Computed values

SrTh3Si8 (P6/mmm) by r²SCAN -> formation energy per atom -0.55 eV atom⁻¹